Simulation summary

DFT (r2SCAN) gives the (001) surface of CoGeTe in Pbca (5.5 Å film) an electron affinity of 5.00 eV.
DFT (r2SCAN) gives the (001) surface of RbBeF3 in P212121 (12.5 Å film) an electron affinity of 0.35 eV.
DFT (r2SCAN) predicts that the (001) surface of Ra2GeO4 in I4/mmm (6.7 Å film) has an electron affinity of 0.70 eV.
DFT (PBEsol) gives the (010) surface of monoclinic Cs2BaI4 (cesium barium iodide) in #12 (film thickness 12.7 Å) an electron affinity of 2.29 eV.
hybrid DFT (HSE06) gives a (11-20)-oriented A-type Gd2O3 surface (film thickness 7.4 Å) an electron affinity of 1.26 eV. Experimentally, Gd2O3 (Ia-3) has an electron affinity of 2.5 eV.
DFT (PBEsol) gives the (11-20) surface of trigonal CsLiSnCl6 (cesium lithium tin chloride) in #149 (film thickness 13.0 Å) an electron affinity of 4.91 eV.
DFT (r2SCAN) predicts that a (001)-oriented cubic RhAsS surface in #198 (film thickness 5.8 Å) has an electron affinity of 4.67 eV.
DFT (PBEsol) predicts that a (100)-oriented tetragonal RaPo3 surface in #127 (film thickness 16.5 Å) has an electron affinity of 4.00 eV.